Computed values

Within rVV10, ordered GeTe1.5Se0.5 (Cm) is found to have a density of states within about 0.4 eV of the Fermi energy of 0.460 states/eV per atom and a maximum zone-centre phonon frequency ω_max of the modelled cell of 248.3 cm^-1. Within PBEsol, Cr2NbSi (Ama2) is found to have an atomic volume of 13 A^3/atom. Within PBEsol, YScAuAg (P4mm) is found to have a θ_D^el of 246.6 K. Cu2Mg2Sr3As4 (P-3m1) was studied in PET-OMat-S (machine-learned potential), where its formation energy equals -0.9 eV atom⁻¹. Zn2SrF6 (P-31m) (-1% uniaxial strain parallel to [1-100]) was studied in PET-MAD-S 1.6 (machine-learned potential), where its strain energy equals 0.270 meV/atom and its uniaxial stress σ (positive in tension) equals -0.606 GPa. ZnPrMg (P-62m) was studied in PET-OMat-S (machine-learned potential), where its atomic volume equals 25 A^3/atom. Within r²SCAN, molybdenum diphosphide (MoP2) (Cmc2_1) (sheared by +6.75% between the [001] and [010] axes) is found to have a density of states within about 0.2 eV of the Fermi energy of 0.167 states/eV per atom, an intraband plasma frequency ω_p (isotropic average) of 2.172 eV, an orientation-averaged ρλ product of 44.63 10⁻¹⁶ Ω m², a strain energy of 32.63 meV/atom and a τ of 10.40 GPa. Within PET-MAD-S 1.6 (machine-learned potential), AuNi4Sc (F-43m) (ε = +3.6% along [111], all other strain components zero) is found to have a min. optical phonon freq. at Γ (imag. as negative) of 101.5 cm^-1.